Computed values

[HSE06] ordered In0.25Al0.75N [P2_1], neutral Al antisite on the In site, 32-atom simulation cell: computed widest gap near the Fermi level = 4.035 eV, computed gap between filled and empty levels = 4.035 eV
[PBEsol] TaIrAl2 [P4/mmm], Zn substituting for Al, site fraction 1/16: density of states within about 0.4 eV of the Fermi level = 0.254 states/eV per atom
[SevenNet-0 (machine-learned potential)] CaSc4Ni5 [P4/mmm], (110) face, 6.7 Å thick: surface energy = 1.00 J/m²
[BLYP] Co2Pt2Cu [Imm2], (010) surface, 7.2 Å film: work function = 4.58 eV